Computed values

Rb6Te2O3F2 (space group P3m1) was studied in DFT-r2SCAN, where its cell volume per atom equals 28.2 Å3/atom. Within PBEsol with the coupling to phonons, NiAs-type titanium monoantimonide (space group P6_3/mmc) is found to have an electronic heat capacity coefficient γ_el of 6.07 mJ/(mol K²). Zn3Cd14Y2 (space group R-3m) (nonmagnetic calculation) was studied in DFT-r2SCAN, where its ΔE_f equals -0.15 eV/atom. Within DFT-HSE06, tychite (Na6Mg2C4O16S) is found to have a calculated bandgap of 6.58 eV. RhMgSi (space group Pnma) was studied in r2SCAN, for the best-conducting or the mean polarisation, where its lowest plasmon resonance energy (max-conductivity or avg. polarization) equals 18.59 eV. Within DFT-r2SCAN, RuCe2CN2 (space group Immm) is found to have a cell volume per atom of 14.1 Å3/atom. Na2HgO2 (space group I4/mmm) was studied in r2SCAN+rVV10, where its crystallographic density D_x equals 6.19 g/cm3, its E_compound − E_competing phases equals -146 meV per atom and its cohesive energy of the solid equals 2.97 eV/atom. CsLaAg2Hg2 (space group P-3m1) was studied in DFT-r2SCAN, where its crystallographic density D_x equals 7.67 g/cm3, its E_compound − E_competing phases equals 41 meV per atom, its cohesive energy of the solid equals 2.16 eV/atom and its D(E_F) equals 0.75 per eV per atom. Within DFT-r2SCAN, AcBO3 (space group P2_1/m) is found to have a ΔE_f of -3.35 eV/atom. Within rev-vdW-DF2, AlSbI (space group P-3m1) is found to have a cell volume per atom of 36.2 Å3/atom. Cs2PbGeBr6 (space group P21/m) was studied in r2SCAN+rVV10, where its E_compound − E_competing phases equals 33 meV per atom. Within DFT-r2SCAN, Nb2BiLaO8 (space group C2) is found to have a cohesive energy of the solid of 6.28 eV/atom. GeBr5Cl (space group P1) was studied in rev-vdW-DF2, where its crystallographic density D_x equals 3.57 g/cm3 and its E_compound − E_competing phases equals 75 meV per atom. Within DFT-r2SCAN, MgPd2Sn (space group I4/mmm) is found to have a calculated bandgap of 0.00 eV. Within DFT-HSE06, Y2GeCl2 (space group R-3m) is found to have a calculated minimum direct band gap of 1.03 eV. Cs8Hf4AsF21 (space group P3m1) was studied in PBE0, where its ΔE_f equals -3.35 eV/atom.